Simulation summary

| Compound | Method | Remark | Result |
|---|---|---|---|
| gas-phase dissociative electron attachment e⁻ + VMe4 → VMe3⁻ + CH3 | CCSD(T)//ωB97X-D3(BJ) | not checked against measurements; some of this molecule's thresholds have a large triples correction | thermodynamic energy threshold E_thr at 0 K 1.29 eV |
| Σ59 (7-13)[11-2] symmetric tilt grain boundary in diamond-cubic C | r²SCAN | from thin grains and few k-points, so it can be tenths of an eV off | position of the highest occupied level relative to the bulk valence band edge -0.32 eV; lowest empty level relative to the bottom of the bulk conduction band -0.04 eV |